Fm-3m SrO(100) on I4/mmm Ca4As2O(001) was studied in r2SCAN+rVV10 with HSE06 band edges, where its ΔEv (SrO relative to Ca4As2O) equals -2.54 eV and its ΔEc (SrO relative to Ca4As2O) equals 0.371 eV.

the LaRh(010)/CaF2(111) interface was studied in r2SCAN+rVV10, where its d_min (film–substrate) equals 2.63 angstrom and its interface dipole potential equals 0.652 eV.

Within r2SCAN+rVV10, the Cu(111)/WSe2 monolayer junction is found to have a work of adhesion W_adh for rigid separation of 0.802 J m⁻², a vertical separation dz at the interface of 2.55 angstrom, a contact work function of 4.93 eV and a vacuum level shift on adding the 2D layer of -0.810 eV.

the Co2FeAl(100)/BeO(10-10) interface was studied in r2SCAN+rVV10 (remark: this method failed a lab check: work of separation), where its work of separation W_sep equals 1.30 J m⁻².

the fcc Co(100)/CaS(100) interface was studied in r2SCAN+rVV10, where its d_min (film–substrate) equals 2.39 angstrom and its interface dipole potential equals 1.67 eV.

Fm-3m SrS(100) on F-43m TiNiSn(100) was studied in r2SCAN+rVV10, where its work of separation W_sep equals 1.45 J m⁻², its d_min (film–substrate) equals 2.42 angstrom and its interface dipole potential equals -2.28 eV.

Within r2SCAN+rVV10 with HSE06 band edges, CdBr2(0001) [4H polytype] contacted by Au(111) (remark: this method failed a lab check: a barrier's change between two metals on one substrate) is found to have a Schottky barrier height for electrons of 0.715 eV and a Schottky barrier height for holes of 3.17 eV.

Pt(001) on ZnF2(100) (rutile structure) was studied in r2SCAN+rVV10 with HSE06 band edges, where its Schottky barrier height for electrons equals 2.24 eV.